DFT-LDA predicts that Hf3Ti3C4 (P3m1) (at 8 GPa) has a calculated VBM–CBM gap of 0.00 eV.